compound  symmetry  functional  remark  E_a(CO(g) dissociative adsorption, RPBE) [eV]
(001)-oriented HfTi4N4 surface  I4/m, #87  RPBE  on (001), with the saddle 1.57 eV below the gas  0.00